compound & case & theory & remark & C_Q (e²qQ/h) of ¹⁷O [MHz] \\
\hline
non-crystalline In–Ga–Zn oxide with [In]:[Ga]:[Zn] = 5:1:3 & O atom (bonded to 2 In, 1 Ga and 1 Zn; 2.79 Å from the defect) at an O vacancy (charge +2; the missing O was bonded to 2 In and 1 Zn; nearest metals Zn at 2.0 Å, In at 2.4 Å, In at 2.5 Å, In at 3.4 Å and In at 3.5 Å) & HSE06 on r2SCAN geometries & such values missed their lab check; a learned potential made the glass & 3.93 \\